First-principles data

compound  space group  functional  average electron effective mass [m_0]
Ca2PI  R-3m  r²SCAN+rVV10  0.47